Computed values

Q: What does r2SCAN meta-GGA give for Y3RhPt2 in Cmmm?
A: The interband ε2 (3 eV) is 6.0 and the interband ε2 (5 eV) is 11.

Q: What does r2SCAN meta-GGA give for SrPdAl3 in I4mm?
A: The interband ε2 (0.5 eV) is 30, the interband ε2 (0.75 eV) is 31, the interband ε2 (1 eV) is 43, the interband ε2 (1.25 eV) is 34, the interband ε2 (1.5 eV) is 27 and the interband ε2 (2 eV) is 14.

Q: What does r2SCAN meta-GGA give for BaPt2Ge in Pmmn?
A: The interband ε2 (0.5 eV) is 17, the interband ε2 (0.75 eV) is 17, the interband ε2 (1 eV) is 27, the interband ε2 (1.25 eV) is 21, the interband ε2 (1.5 eV) is 19 and the interband ε2 (2 eV) is 14.

Q: What does r2SCAN meta-GGA give for BaPdP2 in Cmcm?
A: The interband ε2 (3 eV) is 7.0 and the interband ε2 (5 eV) is 6.8.

Q: What does r2SCAN+rVV10 give for HgSb2 in Cmcm?
A: The interband ε2 (3 eV) is 13 and the interband ε2 (5 eV) is 3.0.

Q: What does r2SCAN meta-GGA give for YZr2Pt9 in P4/mmm?
A: The interband ε2 (0.5 eV) is 7.9, the interband ε2 (0.75 eV) is 7.6, the interband ε2 (1 eV) is 13, the interband ε2 (1.25 eV) is 14, the interband ε2 (1.5 eV) is 21 and the interband ε2 (2 eV) is 36.

Q: What does r2SCAN meta-GGA give for body-centered cubic Pd?
A: The interband ε2 (0.5 eV) is 32, the interband ε2 (0.75 eV) is 28, the interband ε2 (1 eV) is 30, the interband ε2 (1.25 eV) is 24, the interband ε2 (1.5 eV) is 20 and the interband ε2 (2 eV) is 13.

Q: What does r2SCAN meta-GGA give for Ta2Rh5Ge in Pbam?
A: The interband ε2 (3 eV) is 29 and the interband ε2 (5 eV) is 12.